Sn3GeO8 (space group No. 115), biaxial ε∥ = -1%, (110) plane / PET-OMat-S+D3(BJ) (machine-learned potential) / average volume per atom 13.1 Å³/atom
K2ZnSiS4 (space group No. 82) / DFT-PBEsol / bulk modulus 34 GPa
indium gallium phosphide InGa2P3 (space group No. 156), +1.6% biaxial strain in (0001), no Poisson relaxation / DFT (LDA) / E_strain 6.654 meV atom⁻¹ / average in-plane stress (σxx + σyy)/2 (tensile > 0) 3.003 GPa
GaAl4P2As3 (space group No. 119) / DFT (LDA) / lowest optical phonon frequency at Γ (imaginary shown as negative) 72.51 cm⁻¹
CrB-type scandium monosilicide (space group No. 63), -2% uniaxial strain parallel to [010] / GAM (remark: without LO-TO splitting) / highest-frequency Γ mode without LO–TO splitting 487 cm⁻¹
WNbSi2 (space group P4mm) / AM05 / average volume per atom 14.5 Å³/atom
indium aluminum gallium oxide InAlGa2O6 (space group No. 8) / DFT (LDA) (remark: doubtful: it includes the strain energy of another functional's geometry) / formation enthalpy -2.32 eV/atom
CdZn4Te5 (space group R3m) / SevenNet-l3i5 (machine-learned potential) / formation enthalpy -0.47 eV/atom
yttrium indium aluminum nitride YIn2AlN4 (space group No. 6) / rMS-RPBEl / effective mass of electrons 0.14 m_0
TiGeAs (space group No. 107) / DFT-r2SCAN / density ρ 6.756 g/cm3 / average nearest-neighbor distance 2.684 Å / a-axis length 3.360 Å / unit-cell edge length c 8.508 Å / avg. NN distance at the Ti site (10 neighbors) 2.766 Å
Sc3SiTe2 (space group No. 71) / DFT-HSE06 (remark: without LO-TO splitting) / highest-frequency Γ mode without LO–TO splitting 346 cm⁻¹
CSi3 (space group No. 115) / DFT-r2SCAN / density ρ 2.719 g/cm3 / average nearest-neighbor distance 2.061 Å / a-axis length 3.429 Å / unit-cell edge length c 5.001 Å / avg. NN distance at the C site (4 neighbors) 1.992 Å